First-principles data

(10-11) Zr3AlC2 MAX phase surface by r²SCAN+rVV10 → surface energy per unit area 2.30 J m⁻²
(131) MgAg3Sn surface [Cmcm] by r2SCAN → surface energy per unit area 0.69 J m⁻²
NbCoB2 [Pnma], (001) surface by r2SCAN → surface energy per unit area 2.73 J m⁻²
DySbTe3 [R3m], (01-18) surface by r²SCAN+rVV10 → surface energy per unit area 0.47 J m⁻²
(132) Mg2HgTe3 surface [Imm2] by r²SCAN+rVV10 → surface energy per unit area 0.39 J m⁻²
(100) BiSbSe3 surface [Pnma] by r²SCAN+rVV10 → surface energy per unit area 0.23 J m⁻²
(001) Tl4As2O7 surface [C2/c] by r²SCAN+rVV10 → surface energy per unit area 0.33 J m⁻²
(100) DyMnFe surface [Imma] by r2SCAN → surface energy per unit area 1.58 J m⁻²